{"compound": "reaction H2* → 2 H* on Ni-terminated δ-Ni2Si(100) (axes b < a < c) precovered with 13.4 Si per nm²", "system": "slab area 1.05 × 10⁻¹⁴ cm² per cell", "method": "RPBE//rev-vdW-DF2", "remark": "not checked against measurements; the surface itself rearranges", "ΔE of reaction with adsorbates at infinite separation [eV]": -1.29}
{"compound": "SiCl₄* → SiCl₃* + Cl* on Co/Si-terminated CoSi(100) with 2.6 acac per nm²", "system": "1.56 nm² cell, acac: acetylacetonate", "method": "r²SCAN+rVV10//rev-vdW-DF2", "remark": "the same calculation in rev-vdW-DF2 missed its lab check on clean surfaces' barriers; the slab's lower magnetic state isn't used", "activation energy (Ea) relative to the adsorbed reactant state [eV]": 1.75, "transition-state level on the energy profile, with the gas-phase reactant as zero [eV]": 1.30}
{"compound": "amorphous SiO2 with 4.1 OH per nm²", "system": "band of the rock of CH3 bonded to N (mixed with the rock of CH3 bonded to C; the higher in wavenumber of 2 such; 3 modes per cell) at the reacting site before the step O-H* + O-Hf(NEtMe)3* → (O)2Hf(NEtMe)2* + HNEtMe (earlier: Hf(NEtMe)4 binds at O-H and loses NEtMe as HNEtMe), 1.5 nm² cell", "method": "rev-vdW-DF2", "remark": "such values missed their lab check in r2SCAN+rVV10; one small patch, and a learned potential made the glass", "mean harmonic wavenumber weighted by IR intensity [1/cm]": 1204}
{"compound": "Rh(CO)₄ adsorbed on Rh(111) with a precoverage of 6.0 CO nm⁻²", "system": "slab area 1.01 × 10⁻¹⁴ cm² per cell", "method": "rev-vdW-DF2", "remark": "this method missed its lab check on clean surfaces; a ligand is bound by another atom than usual; the layer rearranges into a higher form than its reference, and a lower one may exist", "E_form using solid Rh and CH₄, H₂O and H₂ gases as references [eV]": 5.24, "shift in adsorption energy vs. the clean surface (positive if weaker) [eV]": 0.61}